Simulation summary

We ran r²SCAN+rVV10 on the band of the Mo-Cl stretch of Cl bonded to Mo (one mode per cell) at the reacting site before the step O-H* + (O)2MoCl3* → (O)3MoCl2* + HCl (earlier: MoCl5 binds at O-H and loses Cl as HCl, then the grafted group loses Cl as HCl to another O-H) on amorphous SiO2 with 4.1 OH/nm² (A_cell = 1.5 nm²) (remark: one small patch, and a learned potential made the glass) and found that its average length of the stretching bonds is 2.245 Å.
When a bilayer of SnSSe (Se-Sn-S from the bottom) on HfSe2 sliding from AbC AbC to AbC BcA stacking (sites lettered from the bottom, anions in capitals, strained to a common lattice) is calculated with LDA (remark: not checked against measurements), the in-plane lattice constant is 3.685 Å, the Δ(V_vac,top − V_vac,bottom) is -93.5 mV, the half the magnitude of the change in 2D out-of-plane polarization on switching is 0.414 pC/m, the sliding barrier out of AbC AbC stacking is 29.13 meV per unit cell, the sliding energy barrier per unit area, starting from AbC AbC stacking is 2.477 meV/Å^2 and the interlayer sliding barrier out of the AbC BcA stacking is 5.51 meV per unit cell.